Simulation summary

1. rhombohedral Cd₃Be₄S₆Se (R3m): DFT (PBEsol) static relative permittivity 9.1
2. LaSi5 (Immm): vdW-DF-cx theoretical VBM–CBM gap 0.00 eV [experimental value: LaSi5 (α): band gap = 0 eV (a metal, no gap)]
3. orthorhombic Ta₂MoCu₆Al₃ (Cmmm): MACE-MPA-0 (machine-learned potential) polycrystalline shear wave velocity 2.494 km/s, elastic Debye temperature θD 349.7 K
4. monoclinic MgCd₂PbSSe₃ (Pm), in the MgCd₂HgSSe₃ lattice: optB88-vdW (remark: doubtful) theoretical Eg (direct) 1.542 eV